With PBEsol, we obtain for Sn3Sb (space group I-42d) a min. optical phonon freq. at Γ (imag. as negative) of 24.55 cm-1.
With PET-MAD-S 1.6 (machine-learned potential), we obtain for SrAg6F8 (space group R-3) a min. optical phonon freq. at Γ (imag. as negative) of 46.41 cm-1.
Calculations on CoPt7 (space group Fm-3m) with PBEsol yield a min. optical phonon freq. at Γ (imag. as negative) of 76.61 cm-1.
With HSE06+D3(BJ), we obtain for C6H10N2O4 (space group Ibam) a min. optical phonon freq. at Γ (imag. as negative) of 62.15 cm-1.